Calculated properties

[ωB97X-D3(BJ)] protolytic elimination of CH3OH from Si(OCH3)4 + HBr to form SiBr(OCH3)3 in the gas phase: ΔS‡(298 K, 1 bar) relative to separated reactants on the singlet surface = -166.6 J/(mol K), ZPVE term in the enthalpy barrier for the singlet channel with respect to infinitely separated reactants = 18.8 kJ/mol
[ωB97X-D3(BJ)] ligand redistribution GeH3Cl(g) + BH3(g) → GeH4(g) + BH2Cl(g): ΔS‡(298 K, 1 bar) relative to separated reactants on the singlet surface = -134.7 J/(mol K), ZPVE term in the enthalpy barrier for the singlet channel with respect to infinitely separated reactants = 12.9 kJ/mol